Calculated properties

Within PBEsol, the (11-20) surface of WSiC2 (space group R3m) (6.2 Å film) is found to have a surface energy of 2.2 J m⁻².

A sulfur dopant on a chlorine site (S$_\text{Cl}$) (site 4 of 4) in Ba$_{2}$Zr$_{6}$BCl$_{17}$ (space group I4/m) (1 of 17 replaced) was studied in PBEsol (remark: doubtful), where its substitutional energy equals 1.9 eV.